Formula & Case & Theory & Bond length C-H [Å] & Bond length C-C [Å] & Height above the adsorbate-free surface's top heavy atom [Å] \\
\hline
hydroxylated α-cristobalite SiO$_2$(101) (single silanols, 4.9 OH/nm²) & C atom (in a molecule with no bond to the surface; bonded to 3 H and C; one of 3 alike) of intact adsorbed (3-aminopropyl)triethoxysilane, coverage 0.61 per nm² & r²SCAN+rVV10 & 1.09 & 1.51 & 1.4 \\